First-principles data

* hexagonal NdCuSi(0001) surface (space group P63/mmc), half a plane of Nd termination above CuSi: DFT-r2SCAN work function Φ 1.86 eV
* cubic Ru2MnAl(111) surface (space group Fm-3m), half a plane of Ru termination above Al: DFT-r2SCAN work function Φ 4.48 eV
* Cu2HgO4 (space group I41/amd), (105) surface, ending in O over HgO (out of HgO3), 2 Cu (out of 3 Cu) and HgO3: DFT-r2SCAN work function Φ 6.08 eV
* cubic Ca3Ir4Ge4(110) surface (space group I-43m), half a plane of Ca termination above Ge: DFT-r2SCAN work function Φ 3.14 eV